Computed values

monoclinic strontium zirconium trioxide (C2/c, monoclinic), (010) slab, d_slab = 10.0 Å by PBEsol => electron affinity 1.65 eV
NaCuZrTe3 (Pnma), (100) surface, 22.1 Å film by SCAN+rVV10 => electron affinity 3.55 eV
tetragonal Ca1 Ga2 N4 Si1 (I-42m, tetragonal), (100) slab, d_slab = 4.9 Å by HISS+SOC => electron affinity 4.19 eV
orthorhombic Ag2 Cl3 Rb1 (Immm, orthorhombic), (100) slab, d_slab = 8.5 Å by r²SCAN+D3(BJ) => electron affinity 3.06 eV
hexagonal Bi1 Ca1 Cu1 (P-62m, hexagonal), (10-10) slab, d_slab = 6.2 Å by HSE06 (remark: doubtful) => electron affinity 2.82 eV
tetragonal ordered Sr0.8Ca0.2O (I4/m, tetragonal), (110) slab, d_slab = 22.6 Å by HISS => electron affinity 0.78 eV
monoclinic Mg1 O6 Zn5 (C2/m, monoclinic), (100) slab, d_slab = 6.4 Å by r²SCAN+D4 => electron affinity 3.64 eV
rhombohedral Mg1 Ni1 O3 (R-3, rhombohedral), (0001) slab, d_slab = 4.5 Å by r²SCAN => electron affinity 2.83 eV
chalcopyrite AISe (I-42d, tetragonal), (110) slab, d_slab = 6.4 Å by PBEsol => electron affinity 4.40 eV
monoclinic Ca1 F6 Mn1 (C2/m, monoclinic), (100) slab, d_slab = 11.7 Å by HSE06 => electron affinity 5.51 eV
trigonal Cs2 F6 Pb1 (P-3m1, trigonal), (10-10) slab, d_slab = 11.1 Å by r²SCAN+SOC => electron affinity 3.21 eV
Ge4 Mn1 Se5, (100)-oriented slab, roughly 9 Å in thickness, outermost Ge sites occupied by Sn by r²SCAN => electron affinity 3.27 eV
tetragonal As4 Ga1 In4 N1 (I-4, tetragonal), (100) slab, d_slab = 13.6 Å by r²SCAN => electron affinity 4.26 eV
monoclinic silicon ditelluride (P21/c, monoclinic), 2D sheet, 1L nanosheet by HSE03 => electron affinity 3.45 eV
Zn2Ge3O8, (100) film, about 10 Å thick (on the ordered crystal's own axes), with Cd for the outermost Zn by PBEsol => electron affinity 3.10 eV
tetragonal F1 O3 Sc1 Sr2 (P4/nmm, tetragonal), (100) slab, d_slab = 8.0 Å by HSE06 => electron affinity 1.04 eV
monoclinic titanium(II) chloride (C2/m, monoclinic), 2D sheet, 1L nanosheet by r²SCAN+D3(BJ) => electron affinity 4.39 eV
monoclinic Sb1 Se2 (C2/m, monoclinic), 2D sheet, 2 monolayers by LDA+SOC => electron affinity 4.35 eV
monoclinic strontium selenite (P21/m, monoclinic), (001) slab, d_slab = 12.5 Å by WC => electron affinity 1.54 eV
SnGe2 (I41/amd), (001) surface, 18.0 Å film, hydrogen-capped by r²SCAN+D3(BJ)+SOC => electron affinity 4.26 eV
orthorhombic Br1 I1 Pb1 (Pnma, orthorhombic), (110) slab, d_slab = 10.0 Å by LDA => electron affinity 3.79 eV
tetragonal Ag1 B1 Ge1 O4 (I-4, tetragonal), (100) slab, d_slab = 4.9 Å by LAK => electron affinity 3.10 eV
orthorhombic F3 In1 Mn1 (Ama2, orthorhombic), (100) slab, d_slab = 6.1 Å by HSE06 (remark: not the ground state) => electron affinity 2.24 eV
orthorhombic Cl1 S1 Sc1 (Pmmn, orthorhombic), 2D sheet, 3 monolayers by TPSS => electron affinity 4.59 eV